Computed values

Ba$_{2}$TiSe$_{4}$ [I4/mmm], (1 0 0)-oriented surface, 9.8 Å thick layer / r2SCAN / surface energy 0.4 J/m²